## hexagonal InFeO3, at 9 GPa
MACE-MPA-0 (machine-learned potential) results
remark: not the ground state
softest optical mode frequency at q = 0 (negative if unstable): 75.18 1/cm

## K2 Mg2 O7 Si2 (P-31m), at 4.5 GPa
hybrid DFT (HSE06) results
softest optical mode frequency at q = 0 (negative if unstable): 144.1 1/cm

## aluminum (Al) (P6/mmm)
DFT (LDA) results
softest optical mode frequency at q = 0 (negative if unstable): -77.56 1/cm

## LaAuGa2 (R-3m), +3% biaxial strain in the (0001) plane
PET-MAD-S 1.6 (machine-learned potential) results
softest optical mode frequency at q = 0 (negative if unstable): 70.26 1/cm